First-principles data

wurtzite ZnO with Y on 12.5% of the cation sites and compensating vacancies on 6.25% of the cation sites, stress-free, one quasi-random Zn39Y6O48 cell; GGA-PBEsol (remark: not checked against measurements); thickness-mode electromechanical coupling coefficient kt²: 10.9 %
wurtzite ZnO doped with 8.33% Cd on the cation sites, film orientation (0001), 0% biaxial strain, Zn₄₄Cd₄O₄₈ simulation cell, one quasi-random structure; r2SCAN+rVV10 (remark: not checked against measurements); thickness-mode electromechanical coupling coefficient kt²: 9.3 %
Ga-doped wurtzite Zn₀.₆₇Mg₀.₃₃O with Ga on 8.33% of cation sites and charge-compensating vacancies on 4.17% of cation sites, 0 GPa, Zn₂₆Mg₁₆Ga₄O₄₈ quasirandom supercell, single configuration; r²SCAN (remark: not checked against measurements); thickness-mode electromechanical coupling coefficient kt²: 19.1 %
anion-substituted WZ Zn₀.₆₇Mg₀.₃₃O ([Se] = 4.17% of anions), 0 GPa, Zn₃₂Mg₁₆O₄₆Se₂ quasirandom supercell, single configuration; DFT-LDA (remark: not checked against measurements); thickness-mode electromechanical coupling coefficient kt²: 12.6 %
wurtzite ZnO with S on 8.33% of the anion sites, stress-free, Zn48O44S4 cell; GGA-PBEsol (remark: not checked against measurements); thickness-mode electromechanical coupling coefficient kt²: 6.4 %